Simulation summary

Within WC, the (11-20) facet of trigonal Mn2Rh3Ge (No. 164) (slab thickness = 8.5 Å) is found to have an electron work function of 4.57 eV.
Within DFT (LDA), a film, in (001) orientation, of YFe4Sn6 (around 9 Å in thickness, indices relative to the ordered structure's axes, outermost Sn exchanged for Pb) is found to have an electron work function of 4.28 eV.
Within DFT (LDA), the (1 1 0) facet of tetragonal RuNi4 (No. 87) (slab thickness = 7.9 Å) is found to have an electron work function of 4.59 eV.
Within r2SCAN+rVV10, the (1 0 0) facet of tetragonal Ti2Ni (No. 139) (slab thickness = 13.4 Å) is found to have an electron work function of 3.65 eV.
The (10-10) facet of rhombohedral Pd2NiAu (No. 166) (slab thickness = 5.6 Å) was studied in hybrid DFT (HSE06), where its electron work function equals 4.79 eV.
The (0 1 0) facet of orthorhombic Hf3Pd2NiGaAl2 (No. 38) (slab thickness = 12.2 Å) was studied in DFT (PBEsol), where its electron work function equals 4.14 eV.
Within mBEEF, the (1 0 1) facet of tetragonal manganese aluminum (No. 123) (slab thickness = 12.8 Å) is found to have an electron work function of 4.77 eV.
The (0001) facet of hexagonal Ni3Sn (No. 194) (slab thickness = 8.4 Å) was studied in DFT (r2SCAN), where its electron work function equals 4.81 eV.